Computed values

With r2SCAN+rVV10, we obtain for a tetragonal Tb₂O₂Te (103)/cubic Ge (110) junction an ideal work of separation of 1.00 J m-2, a shortest distance across the interface of 1.98 Å and an interface dipole of -1.35 eV.
Calculations on Zr₃N in R-3c, No. 167 with DFT (r2SCAN) yield an incompressibility of 140 GPa.